Computed values

FePtIrTi (Pmmm) was studied in PBEsol, where its calculated band gap E_g equals 0.00 eV.
Within HSE06, SnZn2AuCa (I4mm) (remark: without LO-TO splitting) is found to have a highest Γ-point phonon frequency of 169 cm^-1.
InAgMg2S4 (I-42m) was studied in PBEsol, where its formation energy from the elements equals -0.93 eV atom⁻¹.
Within PBEsol, Zn2BaP2 (P-3m1) (at the lattice parameters of SrZn2P2) is found to have an orientationally averaged effective hole mass (harmonic average) of 0.232 m₀.